First-principles data

According to rev-vdW-DF2//r2SCAN+rVV10, the reaction H2(g) + Cl* → H* + HCl(g) (exchange with a surface group; the molecule's H atom bonds to the surface group's Cl atom, and the rest of the molecule stays on the surface) at a surface In atom on otherwise pristine InP(001)-2×4 in the mixed-dimer model (a neighbouring P bears H, 2.77 nm² cell) (remark: not checked against measurements) has an activation barrier (from the adsorbed state) of 1.38 eV, a transition-state energy (relative to the separated reactants) of 1.33 eV, a reverse barrier (from the adsorbed products) of 0.35 eV and an overall barrier (largest rise from any state to a later one, desorption included) of 1.38 eV.
At the r2SCAN+rVV10 level, the etch step (*N)SiF3 + HF(g) + H2O(g) → *NH + H2O(g) + SiF4(g) (HF breaking the last Si-N back bond, with H2O as the proton's relay; once the site has reacted with 2 HF; the site also has a dative bond to *NH2) on a-Si$_3$N$_4$ surface at coverages of 4.3 nm⁻² for NH$_2$ and 4.3 nm⁻² for NH (at the Si that starts bonded to F at 1.61, F at 1.61, F at 1.63, N at 1.72 and N at 2.15 Å, whose 1.72 Å bond breaks, 1.16 nm² cell) (remark: this method missed its lab check on barriers; a higher saddle may lie on the way; its edge-sharing tetrahedra may be unusually reactive; one patch of a glass that a learned potential made; one site of one small amorphous model; the surface is metastable, as it has a lower form) shows an activation barrier (from the adsorbed state) of 1.54 eV.
According to RPBE//r2SCAN+rVV10, the etch step F(g) → F (on the site's own Si), with the surface's Si-Si parted (the first reaction of F• near the Si-Si dimer bond of (*Si)2(*SiF)SiF; biaxially strained by -2%) on F-Si(100) surface (2×1, 1 F on each dimer atom) (1.14 nm² cell) (remark: r2SCAN+rVV10 missed its lab check on barriers; a barrierless path may exist; another bond may react more easily; semilocal DFT tends to lower or remove radicals' barriers; the etchant has already bound at the start; the saddle may be that of another motion) has an activation barrier (from the start of the path) of 0.35 eV and a transition-state energy (relative to the separated reactants) of -2.77 eV.
At the rev-vdW-DF2//r2SCAN+rVV10 level, the reaction AlCH3(g) + NH2* → NH(AlH(CH3))* (insertion in a surface bond) at a surface In atom on otherwise H-covered InN(0001) (H on three top atoms in four, a neighbouring In bears H, 1.30 nm² cell) (remark: not checked against measurements; its electronic state is in doubt; the path was followed in a higher electronic state; the surface has already gained unpaired spins; the surface rearranged as it relaxed) shows an activation barrier (from the adsorbed state) of 1.42 eV.
According to PBE0-D3(BJ) on r2SCAN+rVV10 geometries, the reaction Ca-O + NH3 → Ca-NH2 + H-O of one molecule with one Ca-O bond in CaMgSi$_2$O$_6$ in non-crystalline form (at the bond with the lowest transition state found) (remark: barely checked against measurements; a learned potential made the glass; probably about 0.2 eV too low, to judge by coupled cluster on molecules; the search is unsure in glasses with a metal; the attacked bond doesn't fully break; includes the molecule's move from another atom, where it may react more easily) has an activation barrier (from the molecule's lowest state beside the bond) of 1.08 eV.
According to r2SCAN+rVV10, the reaction C2H5* + H* → C2H6(g) (recombinative desorption) at two bonded surface atoms (In-C2H5 and As-H) on otherwise clean InAs(110) (1.57 nm² cell) (remark: this method missed its lab check on barriers) has an activation barrier of 1.42 eV and a reverse barrier (from the adsorbed products) of 2.16 eV.
According to HSE06-D3(BJ)//r2SCAN+rVV10, the reaction PH* → P* + H* (decomposition of an adsorbed fragment; the group's H moves to a surface Ge atom that is two bonds from its site) bridging the two atoms of one dimer (Ge and Ge) on otherwise clean Ge(001)-2×1 (2.56 nm² cell) (remark: r2SCAN+rVV10 missed its lab check on barriers; other bonds change too; the surface rearranged as it relaxed) has an activation barrier of 1.32 eV and a reverse barrier of 0.60 eV.
According to RPBE//r2SCAN+rVV10, the etch step *Ga + *SbH2 + HCl(g) → *Ga-Cl + SbH3(g) (HCl turning SbH2 into SbH3; once the site has reacted with 2 HCl) on bare GaSb(110) (1.58 nm² cell) (remark: not checked against measurements; a higher saddle may lie on the way; the saddle covers only a later part of the step) has an activation barrier (from the adsorbed state) of 0.81 eV and a transition-state energy (relative to the separated reactants) of 0.81 eV.